Calculated properties

SrZnF5 (C2/c, No. 15), K(Sr), 1 in 4 by HSE06 (remark: doubtful: the average over energy may be far from the value at the Fermi level itself, and can even change the other way) → density of electronic states g(E) within roughly 0.4 eV on either side of the Fermi level 0.386 states/eV per atom
Ca2Pd3NiAs4 (P-4m2, No. 115) by PBEsol → density of electronic states g(E) within roughly 0.4 eV on either side of the Fermi level 0.513 states/eV per atom
In6P2As3Sb (P3m1, No. 156), N(P) (site 1 of 2), 1 in 6 by r2SCAN+SOC → density of electronic states g(E) within roughly 0.4 eV on either side of the Fermi level 0.408 states/eV per atom
V5S4 (I4/m, No. 87) by r2SCAN+SOC → density of electronic states g(E) within roughly 0.4 eV on either side of the Fermi level 0.594 states/eV per atom
ZrPdGe (P21/m), neutral Zr vacancy (next to 5 Ge, 6 Pd and 4 Zr), 36-atom cell by r²SCAN (remark: doubtful: the average over energy may be far from the value at the Fermi level itself, and can even change the other way) → density of electronic states g(E) within roughly 0.4 eV on either side of the Fermi level 0.347 states/eV per atom
Mg2CdY3PtCu2 (Amm2, No. 38) by LDA → density of electronic states g(E) within roughly 0.4 eV on either side of the Fermi level 0.860 states/eV per atom
NbW2MoCo8 (P3m1), neutral Mo-on-W antisite (next to 12 Co, 1 Nb and 3 W), 36-atom cell by r²SCAN (remark: doubtful: a missing or small moment may come from starting with too little spin, or none) → density of electronic states g(E) within roughly 0.4 eV on either side of the Fermi level 1.415 states/eV per atom
La2Pd4Sb3As (P-4m2, No. 115), neutral Sb(Pd) (site 3 of 3), 30-atom cell by PBEsol → density of electronic states g(E) within roughly 0.4 eV on either side of the Fermi level 0.438 states/eV per atom
Sn3Ge3Si (P1, No. 1), neutral V(Ge) (site 1 of 6), 42-atom cell by r²SCAN → density of electronic states g(E) within roughly 0.4 eV on either side of the Fermi level 0.157 states/eV per atom
TaCoNiSi3 (R3m, No. 160) by optB88-vdW (remark: doubtful: the average over energy may be far from the value at the Fermi level itself, and can even change the other way) → density of electronic states g(E) within roughly 0.4 eV on either side of the Fermi level 0.253 states/eV per atom
Hf2TiMo3N6 (P1) by r2SCAN+SOC → density of electronic states g(E) within roughly 0.4 eV on either side of the Fermi level 0.291 states/eV per atom
La2Pt3NiAl4 (P-4m2), neutral Pt vacancy (5-fold site), 30-atom cell by HSE06 → density of electronic states g(E) within roughly 0.4 eV on either side of the Fermi level 0.575 states/eV per atom
Mg6AuBi2 (P-62m), neutral Mg vacancy (10-fold site), 27-atom cell by r²SCAN → density of electronic states g(E) within roughly 0.4 eV on either side of the Fermi level 0.337 states/eV per atom
Y6Ge2SnSe3 (P-1, No. 2), P(Ge), 1 in 6 by LDA → density of electronic states g(E) within roughly 0.4 eV on either side of the Fermi level 0.248 states/eV per atom
W3VS4Se4 (P3m1) by HSE06+D3(BJ) → density of electronic states g(E) within roughly 0.4 eV on either side of the Fermi level 0.042 states/eV per atom, spin polarisation near the Fermi level 20.20 %, maximum spin magnetic moment on a single atom 1.131 μB
ZrPd14Bi (P4/mmm), neutral Bi-on-Pd antisite (site 2 of 5), 32-atom cell by PBEsol → density of electronic states g(E) within roughly 0.4 eV on either side of the Fermi level 0.852 states/eV per atom